W(110) with one threefold-site O atom per two top-layer W atoms (2×1 periodicity), surface W atom (bonded to 2 O and 10 W, and to Cl of the adsorbate; 1.1 Å below the adsorbate-free surface's top heavy atom) beside the adsorbed product of the step MoO2Cl2 → MoO2Cl* + Cl*, adsorbate coverage of 0.88 per nm² | r2SCAN ΔSCF on r2SCAN+rVV10 geometries (remark: its lab check passed, but had no case like this; the product may have lower forms) | W 4f7/2 binding energy (referenced to the Fermi level, calibrated to one measured line): 31.86 eV | EB(W 4f7/2) − EB(substrate W 4f7/2): 0.47 eV | initial-state contribution to the substrate-referenced tungsten 4f7/2 binding-energy shift: 0.57 eV | final-state (screening) contribution to the W 4f7/2 binding energy shift from the substrate line: -0.10 eV
second transition state in the aqueous cleavage of the Ge-Ge bond of Ge(GeH3)3-GeH3 (a cluster model of germanium) by OH⁻ with N(CH3)4⁺, 3 further explicit waters, etchant at 1 mol/L, its parts already together, direct path with no adduct; at this point: H transfer | ωB97M-V/SMD//B3LYP-D4 | charge of the central Ge in Knizia's intrinsic atomic orbital scheme: 0.45 e | intrinsic atomic orbital (IAO) charge of the departing germanium: -0.05 e
fluorinated monoclinic HfO2(-111), with 18.3 F per nm², after adding 3.1 HF per nm², one impact of a neutral 25 eV Ar atom, incident along the normal, on a line that passes 1.60 Å from F 2.5 Å below the top and 0.76 Å from F 3.6 Å below the top, slab at 0 K, depths below the host's highest atom, negative above it | r2SCAN molecular dynamics (remark: one trajectory, not a mean) | distance from the projectile to the nearest atom at 36.8 fs: 2.04 angstrom | distance from the projectile to the nearest atom at 43 fs: 1.82 angstrom | distance from the projectile to the nearest atom at 48.4 fs: 1.63 angstrom | distance from the projectile to the nearest atom at 88.4 fs: 2.47 angstrom | distance from the projectile to the nearest atom at 185.9 fs: 2.65 angstrom | distance from the projectile to the nearest atom at 286.4 fs: 3.11 angstrom
lithium fluoride (Fm3̄m, cubic), tensile axis ∥ [110], all other σij = 0 | r²SCAN | Young's modulus E in the linear elastic regime: 150 GPa
gaseous Mn(iPr-amd)2, name: bis(N,N'-diisopropylacetamidinato)manganese | G0W0@ωB97X-D3(BJ)//ωB97X-D3(BJ) (remark: not checked against measurements) | electron binding energy of occupied level 19, numbered downward from the highest with degenerate levels taken together: 12.2 eV | electron binding energy of occupied level 20, numbered downward from the highest with degenerate levels taken together: 12.5 eV | electron binding energy of occupied level 21, numbered downward from the highest with degenerate levels taken together: 12.6 eV | electron binding energy of occupied level 22, numbered downward from the highest with degenerate levels taken together: 13.3 eV | electron binding energy of occupied level 23, numbered downward from the highest with degenerate levels taken together: 13.5 eV | electron binding energy of occupied level 24, numbered downward from the highest with degenerate levels taken together: 13.8 eV
amorphous Ru₄₆W₂₈N₂₆ with one added P atom, largest-void insertion with ionic relaxation, mean of the per-site values | r²SCAN (remark: this method missed its lab check; a learned potential made the glass; the glass settled further at some sites; single hops understate the barrier to diffusion) | lowest barrier for a single hop: 0.96 eV | E_sol at the TS of the minimum-barrier hop (vs. bulk P): 0.16 eV
the aqueous cleavage of the Nb-O bond of NbO(OH)2-ONbO(OH)2 (a cluster model of Nb2O5) by HF2⁻, 3 further explicit waters, etchant at 1 mol/L, a path on which the metal first binds the new group | ωB97M-V/SMD//B3LYP-D4 (remark: this method missed its lab check; no saddle was found, so a constrained structure stands in for it; includes the metal's uptake of water; the metal may hold too few waters; forms with a further bridge, which can be much lower, were left out) | free energy of the third transition state (Nb-O bond breaking) with respect to the isolated reactants at 25 °C: -55.5 kJ/mol
Al₂Sc (Fd3̄m, cubic), freestanding 1.83 nm thick membrane with (100) surface orientation, made, 19 atomic layers, Al-terminated on both faces, 300 K, current along the less conductive in-plane <110> axis | PBEsol on rescaled r2SCAN geometries (remark: not checked against measurements) | ballistic conductance per unit width: 8.66 G₀/nm | Sharvin conductance per unit area: 0.369 ×10¹⁵ S/m² | ratio of ballistic conductance per cross-sectional area to that of the bulk: 0.677 | conductivity normalised by its bulk value at the same constant τ: 0.473